Calculated properties

| Compound | Space group | Theory | Remark | Formation energy per atom [eV/atom] |
|---|---|---|---|---|
| Cu2AlGaSSe3 | P1 | PBEsol | - | -0.58 |
| rhombohedral CGaTa2 | No. 166 | r2SCAN | - | -0.49 |
| tetragonal GeNbZr | No. 129 | MACE-MPA-0 (machine-learned potential) | - | -0.71 |
| tetragonal Na2O4SbTl | No. 121 | MS1 | - | -1.44 |
| SrY2H8 | P4/mmm | PBEsol | - | -0.41 |
| tetragonal Al2GeLaZn | No. 107 | r²SCAN+D3(BJ) | doubtful: it includes the strain energy of another functional's geometry | -0.51 |
| trigonal Ga2GeRh2 | No. 164 | AM05 | doubtful: it includes the strain energy of another functional's geometry | -0.52 |
| CsSn4Bi3 | P4/mmm | PBEsol | - | -0.07 |
| tetragonal GaMnV | No. 107 | RPA@PBEsol | doubtful: it includes the strain energy of another functional's geometry | -0.24 |
| trigonal Hf3S4Te2 | No. 156 | PET-MAD-S 1.6 (machine-learned potential) | doubtful: it includes the strain energy of another functional's geometry | -1.54 |
| monoclinic AuP2Pb4 | No. 12 | r²SCAN+SOC | doubtful: it includes the strain energy of another functional's geometry | 0.10 |
| tetragonal As2Ni9Zn | No. 123 | r2SCAN | - | -0.14 |